First-principles data

* c-BP, tantalum dopant on a boron site (Ta_{B}), neutral charge state, spin moment 2 μB, defect density 1×10²⁰ cm⁻³: r²SCAN + T-matrix and Boltzmann transport (remark: this method missed its lab check; leaves out scattering by the defect's spin or reorientation) mean phonon-defect scattering rate from the mass change alone (1.5 THz) 1.4 ns⁻¹, mean phonon-defect scattering rate from the mass change alone (2 THz) 6.4 ns⁻¹, mean phonon-defect scattering rate from the mass change alone (3 THz) 140 ns⁻¹, mean phonon-defect scattering rate from the mass change alone (4 THz) 690 ns⁻¹, mean phonon-defect scattering rate from the mass change alone (6 THz) 79 ns⁻¹, mean phonon-defect scattering rate from the mass change alone (8 THz) 70 ns⁻¹
* ZnInGaO4 (space group #160), iron dopant on a gallium site (Fe_{Ga}), ordered configuration, +1 charge state, 4 unpaired spins, carrier scattering excluded, defect density 1e20 cm⁻³: r²SCAN + T-matrix and Boltzmann transport (remark: this method missed its lab check on dopants that give free carriers; leaves out scattering by the defect's spin or reorientation; the change in the bonds probably reaches beyond the atoms calculated; the real, disordered material conducts heat much less well) mean phonon-defect scattering rate from the mass change alone (0.5 THz) 0.00022 ns⁻¹, mean phonon-defect scattering rate from the mass change alone (1 THz) 0.0035 ns⁻¹, mean phonon-defect scattering rate from the mass change alone (1.5 THz) 0.018 ns⁻¹, mean phonon-defect scattering rate from the mass change alone (2 THz) 0.055 ns⁻¹, mean phonon-defect scattering rate from the mass change alone (3 THz) 0.11 ns⁻¹, mean phonon-defect scattering rate from the mass change alone (4 THz) 0.56 ns⁻¹
* GaAs, oxygen dopant on an arsenic site (O_{As}), charge state -1, off-center O, free-carrier scattering neglected, defect concentration 1×10²⁰ cm⁻³: HSE06 (partly with r²SCAN force constants) + T-matrix and Boltzmann transport (remark: the same calculation in r2SCAN missed its lab check on dopants that give free carriers; from a small supercell, whose images affect the defect strongly) mean phonon-defect scattering rate from the mass change alone (0.5 THz) 0.0072 ns⁻¹, mean phonon-defect scattering rate from the mass change alone (1 THz) 0.12 ns⁻¹, mean phonon-defect scattering rate from the mass change alone (1.5 THz) 0.70 ns⁻¹, mean phonon-defect scattering rate from the mass change alone (2 THz) 3.6 ns⁻¹, mean phonon-defect scattering rate from the mass change alone (3 THz) 20 ns⁻¹, mean phonon-defect scattering rate from the mass change alone (4 THz) 6.6 ns⁻¹
* 4H-SiC (space group #186), antimony dopant on a silicon site (Sb_{Si}), 4H phase, 1×10²⁰ cm⁻³ defects on Si h sites, charge state +1, without free-carrier scattering: PBEsol (partly with r²SCAN force constants) + T-matrix and Boltzmann transport (remark: the same calculation in r2SCAN missed its lab check on dopants that give free carriers; from a small supercell, whose images affect the defect strongly) mean phonon-defect scattering rate from the mass change alone (2 THz) 1.2 ns⁻¹, mean phonon-defect scattering rate from the mass change alone (3 THz) 10 ns⁻¹, mean phonon-defect scattering rate from the mass change alone (4 THz) 86 ns⁻¹, mean phonon-defect scattering rate from the mass change alone (6 THz) 230 ns⁻¹, mean phonon-defect scattering rate from the mass change alone (8 THz) 69 ns⁻¹, mean phonon-defect scattering rate from the mass change alone (12 THz) 62 ns⁻¹
* wurtzite BeO (space group P63mc), Hf on Be's site, charge +2, no free-carrier scattering, 1e20 defects/cm³: PBEsol (partly with r²SCAN force constants) + T-matrix and Boltzmann transport (remark: the same calculation in r2SCAN missed its lab check on dopants that give free carriers; rough, as a distortion around the defect is nearly unstable) mean phonon-defect scattering rate from the mass change alone (3 THz) 220 ns⁻¹, mean phonon-defect scattering rate from the mass change alone (4 THz) 530 ns⁻¹, mean phonon-defect scattering rate from the mass change alone (6 THz) 74 ns⁻¹, mean phonon-defect scattering rate from the mass change alone (8 THz) 45 ns⁻¹, mean phonon-defect scattering rate from the mass change alone (12 THz) 54 ns⁻¹, mean phonon-defect scattering rate from the mass change alone (16 THz) 66 ns⁻¹
* zinc-blende AlP, copper dopant on an aluminum site (Cu_{Al}), -2 charge state, 1 × 10²⁰ defects per cm³, excluding phonon scattering by free carriers: r²SCAN + T-matrix and Boltzmann transport (remark: this method missed its lab check on dopants that give free carriers) mean phonon-defect scattering rate from the mass change alone (1 THz) 0.067 ns⁻¹, mean phonon-defect scattering rate from the mass change alone (1.5 THz) 0.42 ns⁻¹, mean phonon-defect scattering rate from the mass change alone (2 THz) 1.9 ns⁻¹, mean phonon-defect scattering rate from the mass change alone (3 THz) 34 ns⁻¹, mean phonon-defect scattering rate from the mass change alone (4 THz) 61 ns⁻¹, mean phonon-defect scattering rate from the mass change alone (6 THz) 32 ns⁻¹
* InAs, hafnium dopant on an indium site (Hf_{In}), +1 charge state, 1 × 10²⁰ defects per cm³, excluding phonon scattering by free carriers: r²SCAN + T-matrix and Boltzmann transport (remark: this method missed its lab check on dopants that give free carriers; the host's gap nearly or wholly closes in this functional) mean phonon-defect scattering rate from the mass change alone (0.5 THz) 0.022 ns⁻¹, mean phonon-defect scattering rate from the mass change alone (1 THz) 0.93 ns⁻¹, mean phonon-defect scattering rate from the mass change alone (1.5 THz) 16 ns⁻¹, mean phonon-defect scattering rate from the mass change alone (2 THz) 7.0 ns⁻¹
* ZnO, selenium dopant on an oxygen site (Se_{O}), neutral point defects, number density 1·10²⁰ cm⁻³: r²SCAN + T-matrix and Boltzmann transport (remark: this method missed its lab check) mean phonon-defect scattering rate from the mass change alone (1.5 THz) 0.99 ns⁻¹, mean phonon-defect scattering rate from the mass change alone (2 THz) 4.0 ns⁻¹, mean phonon-defect scattering rate from the mass change alone (3 THz) 16 ns⁻¹, mean phonon-defect scattering rate from the mass change alone (4 THz) 9.6 ns⁻¹
* β-Si3N4 (space group P63/m), S on N's site, 2c (on the threefold axis) N site, charge +1, no free-carrier scattering, 1e20 defects/cm³: PBEsol (partly with r²SCAN force constants) + T-matrix and Boltzmann transport (remark: the same calculation in r2SCAN missed its lab check on dopants that give free carriers; this method makes the pure crystal's conductivity far too high) mean phonon-defect scattering rate from the mass change alone (2 THz) 0.068 ns⁻¹, mean phonon-defect scattering rate from the mass change alone (3 THz) 0.44 ns⁻¹, mean phonon-defect scattering rate from the mass change alone (4 THz) 1.0 ns⁻¹, mean phonon-defect scattering rate from the mass change alone (6 THz) 14 ns⁻¹, mean phonon-defect scattering rate from the mass change alone (8 THz) 39 ns⁻¹, mean phonon-defect scattering rate from the mass change alone (12 THz) 27 ns⁻¹
* β-Ga2O3, phosphorus dopant on an oxygen site (P_{O}), threefold-coordinated O site with two tetrahedral Ga neighbors, -1 charge state, P displaced off-site, free-carrier scattering neglected, defect concentration 1×10²⁰ cm⁻³: r²SCAN + T-matrix and Boltzmann transport (remark: this method missed its lab check on dopants that give free carriers; the longest shear waves are probably too slow) mean phonon-defect scattering rate from the mass change alone (1 THz) 0.0035 ns⁻¹
* AlAs, selenium dopant on an arsenic site (Se_{As}), +1 charge state, 1 × 10²⁰ defects per cm³, excluding phonon scattering by free carriers: r²SCAN + T-matrix and Boltzmann transport (remark: this method missed its lab check on dopants that give free carriers; the change in the bonds probably reaches beyond the atoms calculated) mean phonon-defect scattering rate from the mass change alone (0.5 THz) 4.6e-05 ns⁻¹, mean phonon-defect scattering rate from the mass change alone (1 THz) 0.00083 ns⁻¹, mean phonon-defect scattering rate from the mass change alone (1.5 THz) 0.0053 ns⁻¹, mean phonon-defect scattering rate from the mass change alone (2 THz) 0.025 ns⁻¹, mean phonon-defect scattering rate from the mass change alone (3 THz) 0.27 ns⁻¹, mean phonon-defect scattering rate from the mass change alone (4 THz) 0.26 ns⁻¹
* Si, substitutional aluminum dopant (Al_{Si}), -1 charge state, 1 × 10²⁰ defects per cm³, excluding phonon scattering by free carriers: PBEsol (partly with r²SCAN force constants) + T-matrix and Boltzmann transport (remark: the same calculation in r2SCAN missed its lab check on dopants that give free carriers) mean phonon-defect scattering rate from the mass change alone (1 THz) 5e-05 ns⁻¹, mean phonon-defect scattering rate from the mass change alone (1.5 THz) 0.00028 ns⁻¹, mean phonon-defect scattering rate from the mass change alone (2 THz) 0.0010 ns⁻¹, mean phonon-defect scattering rate from the mass change alone (3 THz) 0.013 ns⁻¹, mean phonon-defect scattering rate from the mass change alone (4 THz) 0.072 ns⁻¹, mean phonon-defect scattering rate from the mass change alone (6 THz) 0.096 ns⁻¹
* AlN, oxygen dopant on a nitrogen site (O_{N}), charge state -1, off-center O, free-carrier scattering neglected, defect concentration 1×10²⁰ cm⁻³: HSE06 (partly with r²SCAN force constants) + T-matrix and Boltzmann transport (remark: the same calculation in r2SCAN missed its lab check on dopants that give free carriers) mean phonon-defect scattering rate from the mass change alone (2 THz) 0.00062 ns⁻¹, mean phonon-defect scattering rate from the mass change alone (3 THz) 0.0031 ns⁻¹, mean phonon-defect scattering rate from the mass change alone (4 THz) 0.010 ns⁻¹, mean phonon-defect scattering rate from the mass change alone (6 THz) 0.059 ns⁻¹, mean phonon-defect scattering rate from the mass change alone (8 THz) 0.27 ns⁻¹, mean phonon-defect scattering rate from the mass change alone (12 THz) 0.16 ns⁻¹
* baddeleyite-type HfO2, fluorine dopant on an oxygen site (F_{O}), three-coordinate oxygen site, charge state -1, defect density 1 × 10^20 cm^-3, without electron-phonon scattering: r²SCAN + T-matrix and Boltzmann transport (remark: this method missed its lab check on dopants that give free carriers; the change in the bonds probably reaches beyond the atoms calculated; the host's anharmonic force constants fit less well than usual; sensitive to a small gap between the defect's levels) mean phonon-defect scattering rate from the mass change alone (1.5 THz) 0.00035 ns⁻¹, mean phonon-defect scattering rate from the mass change alone (2 THz) 0.0011 ns⁻¹, mean phonon-defect scattering rate from the mass change alone (3 THz) 0.0061 ns⁻¹, mean phonon-defect scattering rate from the mass change alone (4 THz) 0.045 ns⁻¹, mean phonon-defect scattering rate from the mass change alone (6 THz) 0.78 ns⁻¹, mean phonon-defect scattering rate from the mass change alone (8 THz) 9.3 ns⁻¹
* Ge, substitutional bismuth dopant (Bi_{Ge}), +1 charge state, 1 × 10²⁰ defects per cm³, excluding phonon scattering by free carriers: HSE06 (partly with r²SCAN force constants) + T-matrix and Boltzmann transport (remark: the same calculation in r2SCAN missed its lab check on dopants that give free carriers) mean phonon-defect scattering rate from the mass change alone (0.5 THz) 0.040 ns⁻¹, mean phonon-defect scattering rate from the mass change alone (1 THz) 0.95 ns⁻¹, mean phonon-defect scattering rate from the mass change alone (1.5 THz) 14 ns⁻¹, mean phonon-defect scattering rate from the mass change alone (2 THz) 75 ns⁻¹, mean phonon-defect scattering rate from the mass change alone (3 THz) 25 ns⁻¹, mean phonon-defect scattering rate from the mass change alone (4 THz) 11 ns⁻¹
* AlSb, hydrogen dopant on an antimony site (H_{Sb}), q = -2, H relaxed into a vacancy–H_i-like complex, phonon–electron scattering omitted, n_def = 1 × 10^20 cm^-3: HSE06 (partly with r²SCAN force constants) + T-matrix and Boltzmann transport (remark: the same calculation in r2SCAN missed its lab check on dopants that give free carriers; from a small supercell, whose images affect the defect strongly; rough, as an atom is too loosely held to be harmonic) mean phonon-defect scattering rate from the mass change alone (0.5 THz) 0.057 ns⁻¹, mean phonon-defect scattering rate from the mass change alone (1 THz) 0.88 ns⁻¹, mean phonon-defect scattering rate from the mass change alone (1.5 THz) 4.7 ns⁻¹, mean phonon-defect scattering rate from the mass change alone (2 THz) 17 ns⁻¹, mean phonon-defect scattering rate from the mass change alone (3 THz) 73 ns⁻¹
* cubic diamond (C), substitutional sodium dopant (Na_{C}), defect conc. 1E20/cm3, q = +1, 2 unpaired e⁻, excl. free-carrier scattering: r²SCAN + T-matrix and Boltzmann transport (remark: this method missed its lab check on dopants that give free carriers; leaves out scattering by the defect's spin or reorientation; rough, as its spin state depends on the k-points) mean phonon-defect scattering rate from the mass change alone (4 THz) 0.038 ns⁻¹, mean phonon-defect scattering rate from the mass change alone (6 THz) 0.21 ns⁻¹, mean phonon-defect scattering rate from the mass change alone (8 THz) 0.80 ns⁻¹, mean phonon-defect scattering rate from the mass change alone (12 THz) 7.4 ns⁻¹, mean phonon-defect scattering rate from the mass change alone (16 THz) 49 ns⁻¹, mean phonon-defect scattering rate from the mass change alone (24 THz) 44 ns⁻¹
* bixbyite In2O3 (space group Ia-3), Ag on In's site, C2-symmetric In site, neutral, 1e20 defects/cm³: r²SCAN + T-matrix and Boltzmann transport (remark: this method missed its lab check; the change in the bonds probably reaches beyond the atoms calculated) mean phonon-defect scattering rate from the mass change alone (0.5 THz) 5.8e-05 ns⁻¹, mean phonon-defect scattering rate from the mass change alone (1 THz) 0.00093 ns⁻¹, mean phonon-defect scattering rate from the mass change alone (1.5 THz) 0.0050 ns⁻¹, mean phonon-defect scattering rate from the mass change alone (2 THz) 0.018 ns⁻¹, mean phonon-defect scattering rate from the mass change alone (3 THz) 0.13 ns⁻¹, mean phonon-defect scattering rate from the mass change alone (4 THz) 0.45 ns⁻¹
* sapphire (Al2O3), tungsten dopant on an aluminum site (W_{Al}), +3 charge state, 1 × 10²⁰ defects per cm³, excluding phonon scattering by free carriers: HSE06 (partly with r²SCAN force constants) + T-matrix and Boltzmann transport (remark: the same calculation in r2SCAN missed its lab check on dopants that give free carriers) mean phonon-defect scattering rate from the mass change alone (2 THz) 4.4 ns⁻¹, mean phonon-defect scattering rate from the mass change alone (3 THz) 73 ns⁻¹, mean phonon-defect scattering rate from the mass change alone (4 THz) 550 ns⁻¹, mean phonon-defect scattering rate from the mass change alone (6 THz) 83 ns⁻¹, mean phonon-defect scattering rate from the mass change alone (8 THz) 68 ns⁻¹, mean phonon-defect scattering rate from the mass change alone (12 THz) 42 ns⁻¹
* zinc-blende BN, arsenic dopant on a boron site (As_{B}), neutral point defects, number density 1·10²⁰ cm⁻³: HSE06 (partly with r²SCAN force constants) + T-matrix and Boltzmann transport (remark: the same calculation in r2SCAN missed its lab check; from a small supercell, whose images affect the defect strongly) mean phonon-defect scattering rate from the mass change alone (3 THz) 0.71 ns⁻¹, mean phonon-defect scattering rate from the mass change alone (4 THz) 2.9 ns⁻¹, mean phonon-defect scattering rate from the mass change alone (6 THz) 36 ns⁻¹, mean phonon-defect scattering rate from the mass change alone (8 THz) 460 ns⁻¹, mean phonon-defect scattering rate from the mass change alone (12 THz) 110 ns⁻¹, mean phonon-defect scattering rate from the mass change alone (16 THz) 65 ns⁻¹
* InP, tin dopant on a phosphorus site (Sn_{P}), -1 charge state, 1 × 10²⁰ defects per cm³, excluding phonon scattering by free carriers: PBEsol (partly with r²SCAN force constants) + T-matrix and Boltzmann transport (remark: the same calculation in r2SCAN missed its lab check on dopants that give free carriers) mean phonon-defect scattering rate from the mass change alone (0.5 THz) 0.037 ns⁻¹, mean phonon-defect scattering rate from the mass change alone (1 THz) 1.1 ns⁻¹, mean phonon-defect scattering rate from the mass change alone (1.5 THz) 19 ns⁻¹, mean phonon-defect scattering rate from the mass change alone (2 THz) 11 ns⁻¹, mean phonon-defect scattering rate from the mass change alone (3 THz) 1.9 ns⁻¹
* GaP, carbon dopant on a gallium site (C_{Ga}), +1 charge state, 1 × 10²⁰ defects per cm³, excluding phonon scattering by free carriers: r²SCAN + T-matrix and Boltzmann transport (remark: this method missed its lab check on dopants that give free carriers) mean phonon-defect scattering rate from the mass change alone (0.5 THz) 0.0061 ns⁻¹, mean phonon-defect scattering rate from the mass change alone (1 THz) 0.10 ns⁻¹, mean phonon-defect scattering rate from the mass change alone (1.5 THz) 0.54 ns⁻¹, mean phonon-defect scattering rate from the mass change alone (2 THz) 1.9 ns⁻¹, mean phonon-defect scattering rate from the mass change alone (3 THz) 15 ns⁻¹
* cubic BAs (space group #216), zirconium dopant on a boron site (Zr_{B}), charge state +1, off-center Zr, free-carrier scattering neglected, defect concentration 1×10²⁰ cm⁻³: HSE06 (partly with r²SCAN force constants) + T-matrix and Boltzmann transport (remark: the same calculation in r2SCAN missed its lab check on dopants that give free carriers; from a small supercell, whose images affect the defect strongly) mean phonon-defect scattering rate from the mass change alone (1.5 THz) 0.29 ns⁻¹, mean phonon-defect scattering rate from the mass change alone (2 THz) 1.1 ns⁻¹, mean phonon-defect scattering rate from the mass change alone (3 THz) 12 ns⁻¹, mean phonon-defect scattering rate from the mass change alone (4 THz) 81 ns⁻¹, mean phonon-defect scattering rate from the mass change alone (6 THz) 31 ns⁻¹, mean phonon-defect scattering rate from the mass change alone (8 THz) 27 ns⁻¹
* zinc-blende GeSi, lead dopant on a germanium site (Pb_{Ge}), modeled as ordered, uncharged defects at 1E20/cm³: r²SCAN + T-matrix and Boltzmann transport (remark: this method missed its lab check; the real, disordered material conducts heat much less well) mean phonon-defect scattering rate from the mass change alone (0.5 THz) 0.036 ns⁻¹, mean phonon-defect scattering rate from the mass change alone (1 THz) 0.77 ns⁻¹, mean phonon-defect scattering rate from the mass change alone (1.5 THz) 7.9 ns⁻¹, mean phonon-defect scattering rate from the mass change alone (2 THz) 110 ns⁻¹, mean phonon-defect scattering rate from the mass change alone (3 THz) 56 ns⁻¹, mean phonon-defect scattering rate from the mass change alone (4 THz) 39 ns⁻¹